formula	space group	case	experiment	method	remark	result
AlB2As3	I-4m2	-	-	r2SCAN+D3(BJ)	-	calculated min. direct gap 0.948 eV
Sc₂TiCu₃	Cmmm	-	-	HSE06	doubtful	E_form -0.19 eV atom⁻¹
MnPd₂Pb	Fm-3m	keeping the MnPd₂Sn lattice	-	MACE-MPA-0 (machine-learned potential)	-	lowest optical-branch frequency at the BZ center (negative for an imaginary mode) 119.6 1/cm
NaLi2BrI2	I4/mmm	at 4 GPa	-	MS1	-	calculated bandgap energy 5.37 eV
In₃Al₂As₅	R3m	uniaxial strain ∥ [0001]: +1.5%	-	evGW0@r2SCAN	-	calculated bandgap energy 0.96 eV
LiYPdSn	F-43m	-	-	BEEF-vdW	-	bulk modulus 78 GPa
GaAl₃N₃As	Pm	uniaxial strain ∥ [100]: +1.6%	-	PBEsol	-	atomic volume 13.3 Å3/atom
K2ScSbS4	P2/m	-	-	LDA	-	conduction-band effective mass 0.85 m_0
FePd5	P-62m	-	-	HSE06	-	density of states within about 0.2 eV of the Fermi energy 0.368 states/eV per atom; spin polarization near EF -35.64 %; maximum local spin moment 3.879 μB
Ta₃C₂	P4/mbm	-	-	HSE06	-	E_form -0.24 eV atom⁻¹
NaAlSiO₄	I-4	-	NaAlSiO4 (nepheline, P63): thermal conductivity = 1.75 W/(m K) (295 K)	r2SCAN	-	average lattice thermal conductivity at 300 K 6.315 W/m-K; lattice thermal conductivity perpendicular to the c axis at 300 K 6.819 W/m-K; κL,c(300 K) 5.305 W/m-K; κl,avg (300 K, no isotope scattering) 6.319 W/m-K
MgBiS₂I	C2/m	-	-	r2SCAN+D3(BJ)-ATM	-	directionally averaged hole effective mass (harmonic mean) 0.807 m_0